Compound & Symmetry & Case & Theory & Remark & Result \\
\hline
V$_{3}$Mo$_{2}$Rh & No. 123 & neutral Mo vacancy, 24-atom cell & SCAN+rVV10 & - & DOS within ~0.4 eV of E$_{F}$ 0.894 states/eV per atom \\
RuCu$_{3}$Ni$_{5}$ & No. 44 & - & HSE & doubtful: the cell isn't fully relaxed & theoretical band gap 0.00 eV \\
β-Nb2C & P-31m & Rh substituting for Nb, 1 in 18 & r²SCAN & - & lattice parameter a 5.402 Å; unit-cell parameter c 4.944 Å; average distance from the impurity site to the 3 nearest atoms 2.154 Å; volume change per atom -1.129 % \\
ZrRuPdGa & No. 119 & (100)-oriented surface, 8.4 Å film & HSE & - & theoretical band gap 0.00 eV \\
La$_{2}$Ni$_{4}$GeP$_{3}$ & No. 35 & As atom occupying a P lattice site (site 3 of 3), 1 in 9 & GAM & - & DOS within ~0.4 eV of E$_{F}$ 0.555 states/eV per atom \\
Pd$_{4}$Pt$_{4}$In & No. 139 & - & vdW-DF-C09 & - & DOS within ~0.4 eV of E$_{F}$ 1.034 states/eV per atom \\
Ca$_{2}$CuO$_{3}$ & No. 71 & P atom occupying a Cu lattice site, 1 in 5 & r²SCAN & - & lattice parameter a 3.344 Å; b-axis length 3.710 Å; unit-cell parameter c 12.30 Å; average distance from the impurity site to the 4 nearest atoms 1.867 Å; volume change per atom 2.624 % \\
TiCo$_{2}$Ni$_{3}$Al$_{4}$ & No. 99 & - & TM & - & DOS within ~0.4 eV of E$_{F}$ 0.666 states/eV per atom \\
Y$_{6}$P$_{5}$As & No. 12 & (010)-oriented surface, 6.0 Å film & r2SCAN+SOC & doubtful: it includes the strain energy of another functional's geometry & surface energy 1.74 J/m^2 \\
SrBeAsH & No. 156 & (11$\bar{2}$0)-oriented surface, 7.9 Å film & r2SCAN+D3(BJ) & - & conduction band minimum below the vacuum level 2.67 eV \\
La2Y2PtCu3 & Pmm2 & - & r²SCAN & - & average volume per atom 23.5 Å^3/atom \\
Nb3W3Mo2 & Immm & (010) surface, 9.0 Å film & HSE12 & - & WF 4.71 eV \\